Computed values

VMnFe6 (space group Pm-3, #200) | r2SCAN+SOC | orbital moments (spins along a, V) -0.028 μB | orbital moments (spins along a, Fe) 0.040 μB
La5Cu2Al (space group I4/mcm) | r2SCAN (remark: metallic, and in good metals electrons carry most of the heat) | bulk over shear modulus 2.85 | longitudinal sound speed 3.11 km/s | transverse sound speed 1.52 km/s | mean sound speed 1.71 km/s | Debye temperature 166 K | minimum lattice thermal conductivity 0.37 W/(m K)